DFT results

compound, functional, remark, log10(k_des/s⁻¹) at 200 °C, log10(k_des/s⁻¹) at 300 °C, log10(k_des/s⁻¹) at 400 °C
CO2* on Al-terminated Ni2Al3(10-11), detailed balance with unit sticking on optB88-vdW//rev-vdW-DF2, the same calculation in rev-vdW-DF2 missed its lab check on binding energies, -4.4, -0.7, 1.8
adsorbed AlH3 on Al/Ru-terminated RuAl(110), detailed balance with unit sticking on rev-vdW-DF2, this method missed its lab check on binding energies, -24.8, -17.8, -12.9